Simulation summary

Formula & Case & Functional & Remark & Energy change on dissociation at 0 K [eV] \\
\hline
gas-phase dissociation AlH3(C2H4)⁺ (rearranged) → AlH3⁺ + C2H4 & - & ωB97M-V//ωB97X-D3(BJ) & not checked against measurements & 3.16 \\
gas-phase release of a singly charged fluorine cation from InOF⁺ to form InO & - & ωB97M-V//ωB97X-D3(BJ) & not checked against measurements & 11.62 \\
gas-phase dissociation MnMe(CO)2⁺ → MnMe(CO)⁺ + CO & - & ωB97M-V//ωB97X-D3(BJ) & not checked against measurements & 0.63 \\
fragmentation of gaseous YCl$_{3}$(AsH$_{3}$)⁺ to YCl$_{2}$(AsH$_{3}$)⁺ and a neutral Cl atom & - & ωB97M-V//ωB97X-D3(BJ) & not checked against measurements & 1.69 \\
the gas-phase dissociation P(OEt)2⁺ → P(OEt)⁺ + OEt & - & ωB97M-V//ωB97X-D3(BJ) & not checked against measurements; a structure keeps a stray imaginary mode & 5.06 \\
gas-phase dissociation NHEt⁻ → CH2=NH + CH3⁻ & parent molecule: ethylaminyl radical & ωB97M-V//ωB97X-D3(BJ) & not checked against measurements & 1.38 \\
the gas-phase dissociation InOI⁺ (rearranged) → InI⁺ + O & - & ωB97M-V//ωB97X-D3(BJ) & not checked against measurements & 3.25 \\
fragmentation of gas-phase Rh(NH$_{2}$)$_{3}$⁺ to NH$_{2}$⁺ and neutral Rh(NH$_{2}$)$_{2}$ & - & ωB97M-V//ωB97X-D3(BJ) & not checked against measurements & 5.85 \\